rigid-ion Morse (force field) gives the (100) surface of GeSiO4 (space group Pmn21) (4.2 Å film) a surface energy of 2.7 J/m².

PET-MAD-S 1.6 (machine-learned potential) predicts that the (100) surface of NbWSi$_4$ (space group C2/m) (d$_{slab}$ = 16.1 Å) has a surface energy of 2.0 J/m².